{"formula": "InPdTh", "sg": "P-62m", "xc": "DFT (r2SCAN)", "elastic constant (C11) [GPa]": 150, "elastic constant (C12) [GPa]": 66.7, "elastic constant (C13) [GPa]": 96.2, "elastic constant (C33) [GPa]": 156, "elastic constant (C44) [GPa]": 51.2}
{"formula": "AuPt2Te3", "sg": "P-3m1", "xc": "DFT (r2SCAN)", "elastic constant (C11) [GPa]": 115, "elastic constant (C12) [GPa]": 50.2, "elastic constant (C13) [GPa]": 50.4, "elastic constant (C33) [GPa]": 81.3, "elastic constant (C44) [GPa]": 14.4, "elastic constant (C14) [GPa]": 7.2}
{"formula": "Mo2O5", "sg": "Pmmn", "xc": "r2SCAN+U+rVV10", "elastic constant (C44) [GPa]": 50.8, "elastic constant (C55) [GPa]": 45.4, "elastic constant (C66) [GPa]": 23.6}
{"formula": "Rh3BaGe2", "sg": "P6/mmm", "xc": "DFT (r2SCAN)", "elastic constant (C11) [GPa]": 212, "elastic constant (C12) [GPa]": 64.6, "elastic constant (C13) [GPa]": 108, "elastic constant (C33) [GPa]": 262, "elastic constant (C44) [GPa]": 74.8}
{"formula": "CoMn3V4", "sg": "Pmmm", "xc": "DFT (r2SCAN)", "elastic constant (C44) [GPa]": 102, "elastic constant (C55) [GPa]": 91.6, "elastic constant (C66) [GPa]": 103}
{"formula": "Al3Os2", "sg": "I4/mmm", "xc": "DFT (r2SCAN)", "elastic constant (C11) [GPa]": 381, "elastic constant (C12) [GPa]": 146, "elastic constant (C13) [GPa]": 140, "elastic constant (C33) [GPa]": 364, "elastic constant (C44) [GPa]": 134, "elastic constant (C66) [GPa]": 156}
{"formula": "GdNiO2", "sg": "C2/m", "xc": "r2SCAN+U", "elastic constant (C11) [GPa]": 182, "elastic constant (C12) [GPa]": 69.5, "elastic constant (C13) [GPa]": 92.5, "elastic constant (C22) [GPa]": 178, "elastic constant (C23) [GPa]": 91.4, "elastic constant (C33) [GPa]": 243}
{"formula": "Y3C", "sg": "Immm", "xc": "r2SCAN+rVV10", "elastic constant (C11) [GPa]": 136, "elastic constant (C12) [GPa]": 28.9, "elastic constant (C13) [GPa]": 18.5, "elastic constant (C22) [GPa]": 145, "elastic constant (C23) [GPa]": 30.0, "elastic constant (C33) [GPa]": 101}